Calculated properties

Task: estimate the PBEsol+DMFT result for ScPdCu₃Ni (R3m) ((0001) biaxial strain, ε = +0.5%).
Answer: largest lasting moment of a d shell in the paramagnet 0.061 μB, largest instantaneous moment of a d shell 0.974 μB and mass enhancement of the quasiparticles 1.128

Task: estimate the PET-OMAD-S (machine-learned potential) result for GeSi₁₃ (Cm) (-1.6% strain applied along the [010] axis).
Answer: energy relative to the unstrained cell 2.294 meV/atom and uniaxial stress, positive in tension -2.243 GPa

Task: estimate the r2SCAN+D3(BJ) result for C₁₂H₈AgN₅Se₃ (C2).
Answer: volume 12.8 Å³ per atom

Task: estimate the HSE06 result for CoPSiO (Pmc2₁).
Answer: theoretical band gap 0.00 eV